DFT results

zinc-blende InP, phosphorus–phosphorus defect pair ($\mathrm{P_{In}}$–$\mathrm{P_{In}}$), charge +1, spin 1/2, about C1 symmetry, nucleus: In with 4 P at 2.54 to 2.67 Å, 2.55 Å from the atom with the most spin | HSE06 (remark: this charge is never the stable one; the isotropic part lacks core polarization) | ¹¹⁵In hyperfine A-tensor eigenvalue with the smallest absolute value 160 MHz | ¹¹⁵In A-tensor principal component (middle in magnitude) 167 MHz | largest-magnitude principal component of the indium-115 hyperfine interaction 197 MHz
β-Ga$_{2}$O$_{3}$ in C2/m, indium–beryllium defect pair ($\mathrm{In_{Ga}}$–$\mathrm{Be_{Ga}}$), charge 0, spin 1/2, on the Ga site with 4 O at a mean 1.84 Å and the Ga site with 6 O at a mean 2.00 Å, about C1 symmetry, nucleus: In with 6 O at 2.06 to 2.22 Å, part of the defect, 2.22 Å from the atom with the most spin | HSE06 (remark: the isotropic part lacks core polarization) | ¹¹⁵In hyperfine A-tensor eigenvalue with the smallest absolute value -73.4 MHz | ¹¹⁵In A-tensor principal component (middle in magnitude) -74.4 MHz | largest-magnitude principal component of the indium-115 hyperfine interaction -82.9 MHz
monoclinic InGaZnO$_{4}$ in P2/m, nitrogen–nitrogen defect pair ($\mathrm{N_{O}}$–$\mathrm{N_{O}}$), Ga and Zn ordered in rows, charge +2, spin 1, on the O site with 2 Ga and 2 Zn at a mean 1.99 Å and the O site with 3 In and 1 Zn at a mean 2.12 Å, about C1 symmetry, nucleus: In with 5 O at 2.08 to 2.31 Å and 1 N at 2.22 Å, 2.22 Å from the atom with the most spin | HSE06 (remark: the ground state is unsure; the isotropic part lacks core polarization) | ¹¹⁵In hyperfine A-tensor eigenvalue with the smallest absolute value 195 MHz | ¹¹⁵In A-tensor principal component (middle in magnitude) 198 MHz | largest-magnitude principal component of the indium-115 hyperfine interaction 238 MHz
bixbyite In$_{2}$O$_{3}$, zinc–germanium defect pair ($\mathrm{Zn_{In}}$–$\mathrm{Ge_{In}}$), charge +1, spin 1/2, on the In site with 6 O at a mean 2.18 Å and the In site with 6 O at a mean 2.19 Å, about C1 symmetry, nucleus: In with 6 O at 2.16 to 2.26 Å, 2.26 Å from the atom with the most spin | HSE06 (remark: a lower, rearranged state exists; the isotropic part lacks core polarization) | ¹¹⁵In hyperfine A-tensor eigenvalue with the smallest absolute value -78.2 MHz | ¹¹⁵In A-tensor principal component (middle in magnitude) -79.8 MHz | largest-magnitude principal component of the indium-115 hyperfine interaction -82.9 MHz